DFT results

r²SCAN+rVV10 gives the band of the bend of SiH bonded to three Si (2 modes per cell) at the reacting site before the step Si-H* + Si(nPr)(OMe)3 → Si-Si(nPr)(OMe)2* + MeOH on Si(100)-(2×1) with the dangling bond of each dimer atom saturated by H (in-plane cell area of 1.2 nm²) an intensity-weighted harmonic frequency ΣI_iω_i/ΣI_i of 619 cm⁻¹ and a harmonic wavenumber ν̃ of the deuterated analogue (D instead of H) of 458 cm⁻¹.

PBEsol predicts that the band of the rock of CH3 bonded to C (mixed with the C-C stretch of CH2 bonded to C and Si; the lower in wavenumber of 2 such; one mode per cell) at the reacting site after the step O-H* + Si(nPr)Cl3 → O-Si(nPr)Cl2* + HCl on amorphous SiO2 with 4.1 OH per nm² (1.5 nm² cell) (remark: such values missed their lab check in r2SCAN+rVV10; one small patch, and a learned potential made the glass; the product may have lower forms) has a harmonic frequency of 891 cm⁻¹.